{"formula": "ZrV2O6", "sg": "Cm", "case": "spins parallel", "xc": "r2SCAN-L", "largest on-site spin moment [Bohr magnetons]": 1.144}